First-principles data

At the rev-vdW-DF2 level, the loss of one H atom from adsorbed CH3CH(CH3)OH to the Ir(111) surface, leaving CH3CH(CH2)OH* and H*, at a CH2CHCH2 precoverage of 2.9 per nm² (slab area 1.03 × 10⁻¹⁴ cm² per cell) (remark: the layer rearranges into a higher form than its reference, and a lower one may exist) shows a C-H bond length in the transition state (breaking bond) of 1.45 Å, a rigid-slab imaginary frequency at the first-order saddle point, given as a positive number of 855 cm^-1, a net charge on the adsorbate at the saddle point (Bader partitioning) of 0.07 e and a ZPE(TS) − ZPE(reactant state) of -0.13 eV.